Calculated properties

[rev-vdW-DF2] Co(iPr-amd)2 adsorbed on Si-terminated CoSi2(111) precovered with 16.1 Si per nm², 1.49 nm² cell, iPr-amd: N,N'-diisopropylacetamidinate: q_ads (Bader) = 0.14 e, adsorption-induced work function change = -1.46 eV, largest harmonic frequency of the adsorbed species = 3073 cm^-1
[rev-vdW-DF2] Co(CH2CHCH2)(CO)2 adsorbed on Al/Co-terminated CoAl(110): q_ads (Bader) = -1.48 e, Δφ on adsorption at 0.91 nm² per adsorbate = -0.10 eV, largest harmonic frequency of the adsorbed species = 3090 cm^-1
[r²SCAN+rVV10] AlMe3 adsorbed on β-Si3N4(0001) with 6.0 Cl and 6.0 NH per nm², coverage 0.67 per nm², intact (remark: at best metastable, as a reacted form is lower in r2SCAN+rVV10): adsorbate net charge from Bader analysis = 0.01 e, vacuum level shift ΔE_vac due to adsorption = 0.19 eV
[rev-vdW-DF2] Ti(CH2)(CH3)Cp2 adsorbed on N/Ti-terminated TiN(100): q_ads (Bader) = -0.58 e, Δφ on adsorption at 1.34 nm² per adsorbate = 0.09 eV, largest harmonic frequency of the adsorbed species = 3168 cm^-1